## tetragonal Ca$_{3}$HfPd$_{4}$ (P4/mmm, no. 123)
r²SCAN results
DOS at E$_{F}$ with SOC: 0.45 per eV per atom

## tetragonal LaAg$_{12}$ (I4/mmm, no. 139)
r²SCAN results
distance between nearest silver atoms: 2.74 Å
first-neighbor distance r(La–Ag): 3.37 Å

## tetragonal Sr$_{2}$MgPt$_{4}$Sb$_{3}$ (P$\bar{4}$m2, no. 115)
r²SCAN results
Fermi-level density of states: 0.40 per eV per atom

## tetragonal La$_{2}$Ir$_{3}$PtGe$_{4}$ (P$\bar{4}$m2, no. 115), 193Ir Mössbauer parameters
r²SCAN results
site-averaged isomer shift δ$_{IS}$ (rel. to Ir metal): 0.21 mm/s